Computed values

We ran HSE06 on a (010) slab of magnesium germanium diphosphide (space group Pna2₁) (4.1 Å thick film) and found that its calculated band gap is 2.33 eV. Experiment gives bulk MgGeP2 (sphalerite, F-43m) a band gap of 2.0 eV. We ran PBE on a (112̄0) slab of PbGeCSi (space group R3m) (5.7 Å thick film) and found that its calculated band gap is 0.00 eV. We ran PBE on a (001) slab of titanium(IV) oxide (space group Pnma) (4.5 Å thick film) and found that its calculated band gap is 2.25 eV. Experimentally, TiO2 (TiO2(B)) has a band gap of 3.0 eV (n-type). When hexagonal trilithium phosphide (space group P6₃/mmc) is calculated with HSE06@PBE, the calculated band gap is 1.39 eV. When a (110) slab of RuCoAl₂ (space group P4/mmm) (8.2 Å thick film) is calculated with LDA (VWN), the calculated band gap is 0.00 eV. When CdCu2SiSe4 (space group Pmn21) is calculated with MS2, the calculated band gap is 0.77 eV. We ran SCAN on w-boron nitride (space group P6₃mc) and found that its calculated band gap is 5.72 eV. Measurements on BN (h-BN, P63/mmc) find a band gap of 5.97 eV (approximate). We ran r2SCAN on CoAuTl₂Al₂ (space group R3̄m) and found that its calculated band gap is 0.00 eV.